DFT results

We ran r2SCAN+U on Ba₃CrHf₂O₉ (C2/m, monoclinic) and found that its hole effective mass at 3° from [101̄] is 3.6 m0, its hole eff. mass (b direction) is 4.2 m0 and its hole effective mass at 22° from [101] is 11 m0.
We ran r2SCAN on Rh₂ZnSn₄ (R3̄m, rhombohedral) and found that its principal EFG component V_zz at the Rh site is -0.86 ×10²¹ V/m², its electric field gradient asymmetry η at the rhodium nucleus is 0.00, its principal EFG component V_zz at the Zn site is -9.16 ×10²¹ V/m², its electric field gradient asymmetry η at the zinc nucleus is 0.00, its Zn NQCC (absolute value) is 27.0 MHz and its Zn NQR frequency ν_NQR (highest line) is 8.10 MHz.
We ran r2SCAN+rVV10 on Cs₂ReBr₄Cl₂ (C2/m, monoclinic) and found that its net spin moment is 0.0 μB per atom.
When YNi₂Ge₃ (I4/mmm, tetragonal) is calculated with r2SCAN, the D(E_F) is 0.48 per eV per atom.
When CsMoBr6 (C2/c) is calculated with r2SCAN+U+rVV10, the Mo NQCC (absolute value) is 6.03 MHz and the Mo NQR frequency ν_NQR (highest line) is 1.71 MHz.
When Ba3Au2Al3 (Cmcm) is calculated with r2SCAN, the d_NN(Au–Al) is 2.60 angstrom, the d_NN(Ba–Al) is 3.35 angstrom and the d_NN(Ba–Au) is 3.47 angstrom.
When La₇CoPt₄ (Cm, monoclinic) is calculated with r2SCAN (remark: metallic, and in good metals electrons carry most of the heat), the K/μ is 3.78, the longitudinal sound velocity v_L is 2.92 km s⁻¹, the transverse sound velocity is 1.29 km s⁻¹, the average acoustic velocity is 1.46 km s⁻¹, the Debye characteristic temperature is 142 K and the amorphous limit of the lattice thermal conductivity is 0.33 W m-1 K-1.
When Mn₃Sb₂O₄I₄ (Cmce, orthorhombic) is calculated with r2SCAN+U+rVV10, the 2p orbital population per O atom (occupied states) is 5.1, the band center ε_2p − E_VBM of occupied O states is -4.12 eV, the 5p orbital population per I atom (occupied states) is 5.5 and the band center ε_5p − E_VBM of occupied I states is -1.95 eV.